KAgMgTe2 (P3m1), temperature: 300; Boltzmann equation in r2SCAN+rVV10; average lattice thermal conductivity at 300 K (r2SCAN+rVV10) 1.05 W/(m K)
chalcopyrite MgSiN₂ (I4̄2d, #122), temperature: 300; Boltzmann equation in r2SCAN+rVV10; average lattice thermal conductivity at 300 K (r2SCAN+rVV10) 64.8 W/(m K); lowest principal lattice thermal conductivity at 300 K from the phonon Boltzmann equation with r2SCAN force constants 59.71 W/(m K); max/min LTC anisotropy at 300 K (DFT-r2SCAN + BTE) 1.13; mean relative phonon linewidth at 300 K (BTE, r2SCAN) 0.4 %; coherence fraction κC/(κP + κC) at 300 K from r2SCAN BTE calculations 1 %; vs measured: MgSiN2 (Pna21): thermal conductivity = 23 W/(m K) (ceramic, 300 K)
BaBr2 (P-6), temperature: 300; Boltzmann equation in r2SCAN+rVV10; average lattice thermal conductivity at 300 K (r2SCAN+rVV10) 0.48 W/(m K); lowest principal lattice thermal conductivity at 300 K from the phonon Boltzmann equation with r2SCAN force constants 0.45 W/(m K); max/min LTC anisotropy at 300 K (DFT-r2SCAN + BTE) 1.15; mean relative phonon linewidth at 300 K (BTE, r2SCAN) 5.1 %; coherence fraction κC/(κP + κC) at 300 K from r2SCAN BTE calculations 49 %
AuScS2 (P63/mmc), temperature: 300; Boltzmann equation in r2SCAN+rVV10; average lattice thermal conductivity at 300 K (r2SCAN+rVV10) 6.60 W/(m K)
Ni₃Cs₂S₄ (P6₃/mmc, #194); Boltzmann equation in r2SCAN+rVV10; average lattice thermal conductivity at 300 K (r2SCAN+rVV10) 3.16 W/(m K); lowest principal lattice thermal conductivity at 300 K from the phonon Boltzmann equation with r2SCAN force constants 0.75 W/(m K); coherence fraction κC/(κP + κC) at 300 K from r2SCAN BTE calculations 3 %; mean relative phonon linewidth at 300 K (BTE, r2SCAN) 1.2 %; max/min LTC anisotropy at 300 K (DFT-r2SCAN + BTE) 5.79
TiCu₂Cs₂Te₄ (C222, #21), temperature: 300; Boltzmann equation in r2SCAN+rVV10; average lattice thermal conductivity at 300 K (r2SCAN+rVV10) 1.35 W/(m K)
antiperovskite BiMg₃N, temperature: 300; Boltzmann equation in r2SCAN+rVV10; average lattice thermal conductivity at 300 K (r2SCAN+rVV10) 6.97 W/(m K); lowest principal lattice thermal conductivity at 300 K from the phonon Boltzmann equation with r2SCAN force constants 6.97 W/(m K); max/min LTC anisotropy at 300 K (DFT-r2SCAN + BTE) 1.00; mean relative phonon linewidth at 300 K (BTE, r2SCAN) 1.8 %; coherence fraction κC/(κP + κC) at 300 K from r2SCAN BTE calculations 4 %
RaSrAs2 (P-6m2); Boltzmann equation in r2SCAN+rVV10; average lattice thermal conductivity at 300 K (r2SCAN+rVV10) 3.03 W/(m K)